DFT results

Crystal; Space group; Functional; Cobalt electric field gradient (Vzz) [×10²¹ V/m²]; Asymmetry parameter of the electric field gradient at Co; Absolute value of eQV_zz/h at the cobalt nucleus [MHz]; Highest zero-field quadrupole resonance frequency of the Co nuclei [MHz]; Nickel electric field gradient (Vzz) [×10²¹ V/m²]; Asymmetry parameter of the electric field gradient at Ni
CoNiPdPt; I-4m2; r²SCAN; 2.71; 0.00; 27.5; 5.90; 3.30; 0.00